First-principles data

Calculations on Li2Rh3B2 (Pbam, no. 55) with r2SCAN yield a volumetric mass density of 7.43 g/cm3, an atomization energy per atom of 5.08 eV per atom and a D(E_F) of 0.16 per eV per atom.